A Ca-on-Al substitution neighboring a B-on-Al substitution (CaAl–BAl) in aluminium nitride (charge state +1, total spin 1, approximate point group C1) was studied in r2SCAN on HSE06 geometries, where its total spin population on the Al atoms equals 0.00 electrons, its total spin population on the B atoms equals 0.00 electrons, its total spin population on the Ca atoms equals 0.05 electrons and its total spin population on the N atoms equals 1.96 electrons.
A Cr-on-Al substitution (CrAl) in alpha-aluminium oxide (charge state +1, total spin 1, approximate point group C1) was studied in r2SCAN on HSE06 geometries, where its total spin population on the Al atoms equals 0.03 electrons, its total spin population on the Cr atoms equals 1.94 electrons and its total spin population on the O atoms equals 0.03 electrons.
Within HSE06, Al on Si's site next to Al on Si's site in 4H-SiC in P63mc (4H polytype, charge -1, spin 1/2, on the hexagonal site of Si and the hexagonal site of Si, about Cs symmetry) is found to have a total spin population on the Al atoms of 0.06 electrons, a total spin population on the C atoms of 0.93 electrons and a total spin population on the Si atoms of 0.01 electrons.
Within HSE06, an interstitial Na atom neighboring an Al-on-Si substitution (Na_i–Al_Si) in alpha-quartz silicon dioxide (q = -1, S = 1/2, approximately C1 symmetry) (remark: this charge is never the stable one) is found to have a total spin population on the Al atoms of 0.00 electrons, a total spin population on the Na atoms of 0.00 electrons, a total spin population on the O atoms of 0.42 electrons and a total spin population on the Si atoms of 0.57 electrons.
A Zr-on-Hf substitution neighboring an Al-on-Hf substitution (ZrHf–AlHf) in monoclinic hafnium dioxide (q = 0, S = 1/2, approximately C1 symmetry) was studied in r2SCAN on HSE06 geometries (remark: a lower, rearranged state exists), where its total spin population on the Al atoms equals -0.01 electrons, its total spin population on the Hf atoms equals -0.03 electrons, its total spin population on the O atoms equals 1.04 electrons and its total spin population on the Zr atoms equals 0.00 electrons.
Within r2SCAN on HSE06 geometries, an O vacancy neighboring an Al-on-Ge substitution (VO–AlGe) in rutile germanium oxide (defect charge 0, electron spin 1/2, point symmetry close to C_2v) (remark: this charge is never the stable one) is found to have a total spin population on the Al atoms of 0.03 electrons, a total spin population on the Ge atoms of 0.52 electrons and a total spin population on the O atoms of 0.45 electrons.